Computed values

- W [Im-3m], ordered alloy with P on 1 of 16 W sites, neutral W15P cell of symmetry Pm-3m, in tension along [100], other stresses relaxed: DFT (PBEsol) (remark: not checked against measurements; earlier instabilities weren't tested) ideal tensile strength (first maximum of the true stress) 24.0 GPa, ε$_{eng}$ at peak tensile stress 12.5 %, Δσ$_{ideal}$/σ$_{ideal}$(pure host) -19.4 %
- ZnO [P63mc], wurtzite structure, under a constant hydrostatic pressure of 4 GPa, in tension along [0001], other stresses relaxed, stress and strain counted from the hydrostatic state: DFT (PBEsol) (remark: not checked against measurements) ideal tensile strength (first maximum of the true stress) 34.3 GPa, ε$_{eng}$ at peak tensile stress 20 %
- Ti2AlC [P63/mmc], MAX-phase structure, in tension along [2-1-10], other stresses relaxed: r2SCAN meta-GGA (remark: this method missed its lab check) ideal tensile strength (first maximum of the true stress) 33.6 GPa, normalised ideal strength σ$_{id}$/E 0.111
- InN [No. 186], B4 structure, tensile axis ∥ [0001], uniaxial stress state: HSE06 on r2SCAN geometries (remark: the same calculation in r2SCAN missed its lab check) ideal strength in tension, estimated at the strain where the r2SCAN stress peaks 25.3 GPa
- Ru [No. 194], periodically ordered alloy containing 1 Co_Ru per 16 Ru lattice sites, electrically neutral P$\bar{6}$m2 cell of Ru$_{15}$Co, tensile test along [0001], fully relaxed apart from the imposed strain: DFT (PBEsol) (remark: not checked against measurements; may be of another magnetic state; earlier instabilities weren't tested; the pure host has one before its peak) ideal tensile strength (first maximum of the true stress) 43.8 GPa, ε$_{eng}$ at peak tensile stress 10 %, Δσ$_{ideal}$/σ$_{ideal}$(pure host) -8.2 %
- InP [F-43m], ordered alloy with S on 1 of 8 P sites, neutral In8P7S cell of symmetry F-43m, in tension along [111], other stresses relaxed: DFT (PBEsol) (remark: not checked against measurements; earlier instabilities weren't tested) ideal tensile strength (first maximum of the true stress) 9.58 GPa, ε$_{eng}$ at peak tensile stress 13.8 %, Δσ$_{ideal}$/σ$_{ideal}$(pure host) -23.5 %
- GaN [No. 186], periodically ordered alloy containing 1 Mg_Ga per 8 Ga lattice sites, wurtzite phase, neutral Ga$_{7}$MgN$_{8}$ cell with P3m1 symmetry, under uniaxial tensile stress in the [0001] direction: r2SCAN meta-GGA (remark: not checked against measurements; run without spin, though a magnetic state lies lower at the highest stress; earlier instabilities weren't tested) ideal tensile strength (first maximum of the true stress) 32.3 GPa, ε$_{eng}$ at peak tensile stress 13.6 %, Δσ$_{ideal}$/σ$_{ideal}$(pure host) -6.6 %
- Mo [No. 229], periodically ordered alloy containing 1 Pd_Mo per 16 Mo lattice sites, uncharged Mo$_{15}$Pd ordered cell, symmetry Pm-3m, pulled along [100] under uniaxial stress: r2SCAN meta-GGA (remark: not checked against measurements; earlier instabilities weren't tested) ideal tensile strength (first maximum of the true stress) 23.4 GPa, ε$_{eng}$ at peak tensile stress 11.2 %, Δσ$_{ideal}$/σ$_{ideal}$(pure host) -25.8 %